When Mn_Ti in K2TiNbO6 (space group P4mm) (1 in 4) is calculated with r2SCAN meta-GGA, the lattice constant a is 3.781 Å, the lattice constant c is 10.02 Å, the mean distance from the doped site to its 6 nearest neighbours is 2.023 Å and the change in volume per atom is 13.53 %.